DFT results

formula, case, functional, remark, result
an O vacancy near the interface of amorphous Al2O3 on monolayer WSe2, "5.5 Å into the amorphous Al2O3 from interface 2, at a site bonded to 3 Al", TASK, one site in one model; includes a wider rearrangement of the stack; an unsure charge correction; a lower structure may be missing; the same calculation in HSE06 missed its lab check, ε(+2/0) − E_VBM (monolayer WSe2) 1.24 eV
O vacancy complexed with NH near the amorphous HfO2/monolayer WSe2 interface, "2.0 Å deep in a-HfO2, measured from interface 1", HISS, one site in one model; one charge is only metastable; the passivant doesn't stay bonded at the defect; the same calculation in HSE06 missed its lab check, ε(0/-1) − E_VBM (monolayer WSe2) 4.58 eV; ε(0/-2) − E_VBM (monolayer WSe2) 2.29 eV; ε(-1/-2) − E_VBM (monolayer WSe2) -0.01 eV